{"formula": "hydroxylated (101) face of α-cristobalite SiO2 with 4.9 OH nm⁻² present as single silanols", "case": "band of the O-H stretch of hydrogen-bonded OH bonded to Ge (mixed with the O-H stretch of hydrogen-bonded OH bonded to Si; the lower in wavenumber of 2 such; one mode per cell) at the reacting site before the step Ge-O-H* + Hf(NMe2)4 → Ge-O-Hf(NMe2)3* + HNMe2 (earlier: GeCl4 binds at O-H and loses Cl as HCl, then H2O replaces the grafted group's Cl with OH, releasing HCl (three times)), 1.6 nm² cell", "xc": "rev-vdW-DF2", "remark": "such values missed their lab check in r2SCAN+rVV10", "harmonic frequency [1/cm]": 3201}
{"formula": "wurtzite GaN", "case": "vacancy–boron complex (V_Ga–B_Ga), charge 0, C1 symmetry, local vibrational mode: the 3rd highest of 6, in a phonon gap", "xc": "r2SCAN", "remark": "its lab check passed, but had no case like this; the ground state's spin is unsure", "harmonic vibrational frequency [1/cm]": 490, "harmonic vibrational frequency with the defect's ¹¹B replaced by ¹⁰B [1/cm]": 493}
{"formula": "bare Mo(110)", "case": "gain peak (mostly the C-H stretch of CH3 bonded to two Mo and Pt) in the infrared difference spectrum (after less before, reacting groups only, field normal to the surface, 20 cm-1 line width) of the step Pt(MeCp)Me3 → Pt(MeCp)Me2* + Me*, 1.1 nm² cell", "xc": "r2SCAN+rVV10", "remark": "such values missed their lab check in r2SCAN+rVV10; other bonds also changed, which the equation doesn't show; the product may have lower forms", "harmonic frequency [1/cm]": 2206}
{"formula": "2H-WSe2", "sg": "P63/mmc", "case": "vacancy of W next to interstitial H, 2H polytype, at the measured lattice, charge -2, Cs but nearly C2v symmetry, local vibrational mode: the 2nd highest of 3, an asymmetric W-H-W stretch", "xc": "PBEsol", "harmonic vibrational frequency [1/cm]": 1166}
{"formula": "O-covered W(110) (2×1, 0.5 ML, threefold hollows)", "case": "band of the antisymmetric N-C stretch of CH3 bonded to N (mixed with the rock of CH3 bonded to N; one mode per cell) at the reacting site after the step SiMe3(NMe2) → SiMe3* + NMe2*, 1.1 nm² cell", "xc": "r2SCAN+rVV10", "remark": "such values missed their lab check in r2SCAN+rVV10; the product may have lower forms", "harmonic frequency [1/cm]": 1026}
{"formula": "hydroxylated α-Al2O3(0001) surface with 15.3 bridging OH groups per nm²", "case": "band of the Al-O stretch of OH bonded to two Al (the higher in wavenumber of 2 such; one mode per cell) at the reacting site after the step O-SiMe3* + TiCl4 → O-TiCl3* + SiMe3Cl (earlier: SiMe3(NMe2) binds at O-H and loses NMe2 as HNMe2), 1.4 nm² cell", "xc": "rev-vdW-DF2", "remark": "such values missed their lab check in r2SCAN+rVV10; the product may have lower forms; less sure, as it couples to atoms that were held", "harmonic frequency [1/cm]": 685}
{"formula": "zinc-blende GaAs", "sg": "F-43m", "case": "Se on As's site next to interstitial H, charge 0, C3v symmetry, local vibrational mode: the 2nd highest of 2, a bend or wag of H across its bond to Ga, 2-fold degenerate", "xc": "r2SCAN", "harmonic vibrational frequency [1/cm]": 752, "harmonic frequency calculated in the 64-atom host supercell with one k-point [1/cm]": 716, "ω_harm (defect H → D) [1/cm]": 535}
{"formula": "Ge(100)-(2×1), with one OH and one H on each dimer, and every OH on the same side of the row", "case": "band of the Hf-N stretch of N bonded to two C and Hf (mixed with the N-C stretch of CH2 bonded to C and N; the 2nd highest in wavenumber of 3 such; one mode per cell) at the reacting site after the step O-H* + Hf(NEtMe)4 → O-Hf(NEtMe)3* + HNEtMe, 1.3 nm² cell", "xc": "r2SCAN+rVV10", "remark": "the product may have lower forms", "harmonic frequency [1/cm]": 517, "harmonic wavenumber after deuteration (H → D) [1/cm]": 463}
{"formula": "Si(001)-2×1 with all other surface sites capped by H", "case": "band of the C-Si stretch of SiH2 bonded to C and Cl (mixed with the Si-C stretch of C bonded to four Si; one mode per cell) at the reacting site after the step SiH2Cl2(g) → SiH2Cl* + Cl* (at the two atoms of one dimer (bare Si and bare C)), 2.4 nm² cell", "xc": "rev-vdW-DF2", "remark": "the product may have lower forms", "harmonic frequency [1/cm]": 756}
{"formula": "4H-SiC", "sg": "P63mc", "case": "O on C's site next to interstitial F, 4H polytype, charge 0, Cs symmetry, local vibrational mode: the only one, an asymmetric Si-O-Si stretch", "xc": "r2SCAN", "remark": "may depend on the cell's size and k-points", "harmonic vibrational frequency [1/cm]": 1058, "harmonic LVM frequency with the defect's ¹⁶O replaced by ¹⁸O [1/cm]": 1014}
{"formula": "alpha-quartz GeO2", "sg": "P3121", "case": "phosphorus–hafnium complex (P_Ge–Hf_Ge), charge +1, C1 symmetry, local vibrational mode: the 4th highest of 9, mostly of atoms other than the defect's P", "xc": "r2SCAN", "remark": "its lab check passed, but had no case like this; may lie within the host's longitudinal optical band", "harmonic vibrational frequency [1/cm]": 1040, "harmonic vibrational frequency with ¹⁸O substituted for ¹⁶O at an O site 1.55 Å from the defect P atom [1/cm]": 1005}
{"formula": "beta-Ga2O3", "sg": "C2/m", "case": "lithium–beryllium complex (Li_i–Be_Ga), charge 0, at a 4-fold site of Ga, Cs symmetry, local vibrational mode: the highest of 2", "xc": "r2SCAN", "remark": "its lab check passed, but had no case like this", "harmonic vibrational frequency [1/cm]": 978}
{"formula": "zinc-blende ZnS", "case": "hydrogen interstitial defect (H_i), charge +1, C3v symmetry, local vibrational mode: the 2nd highest of 4 found about its light atoms, a bend or wag of H across its bond to S, 2-fold degenerate", "xc": "r2SCAN", "harmonic vibrational frequency [1/cm]": 403, "harmonic frequency calculated in the 64-atom host supercell with one k-point [1/cm]": 425}
{"formula": "zinc-blende InP", "case": "silicon–oxygen complex (Si_In–O_P), charge 0, Cs symmetry, local vibrational mode: the 2nd highest of 8, an asymmetric P-Si-P stretch", "xc": "PBEsol at r2SCAN's lattice", "harmonic frequency calculated in the 64-atom host supercell with one k-point [1/cm]": 430}
{"formula": "TiN(111) with 1 ML O in the next-layer N positions and H on one third of the O", "case": "band of the antisymmetric C-H stretch of CH3 bonded to Si (6 modes per cell) at the reacting site after the step O-H* + SiMe3(NMe2) → O-SiMe3* + HNMe2, 0.9 nm² cell", "xc": "PBEsol", "remark": "such values missed their lab check in r2SCAN+rVV10; an idealized termination; the product may have lower forms", "intensity-weighted mean harmonic frequency [1/cm]": 3041}
{"formula": "alpha-SnO", "case": "hydrogen–hydrogen complex (H_i–H_i), charge 0, C4v symmetry, local vibrational mode: the highest of 3, mainly a stretch of H-H", "xc": "RPBE at r2SCAN's lattice", "harmonic vibrational frequency [1/cm]": 4041}